Computed values

LAK on r2SCAN geometries run on amorphous InGaZnO4 of low density (5.24 g/cm³), O atom (bonded to 2 In and 1 Ga at 1.81 to 2.07 Å), defect-free, quenched sample 4 (remark: such values missed their lab check; a learned potential made the glass) finished: NQCC C_Q for ¹⁷O = 4.80 MHz